First-principles data

At the HISS level, an H atom in an interstitial position near the boundary between nitrided SiO$_2$ and 4H-SiC polar faces (1.0 Å into the 4H-SiC from interface 1, the Si face, (0001), of 4H-SiC against nitrided SiO2, bonded to 1 C + 1 Si at charge +1, bonded to 2 Si at charge -1) (remark: one site in one model; a metastable level in HSE06; its depth differs with its charge; the same calculation in HSE06 missed its lab check) shows a thermodynamic charge-state transition energy (0/-1) measured from the valence band top of 4H-SiC of 2.17 eV.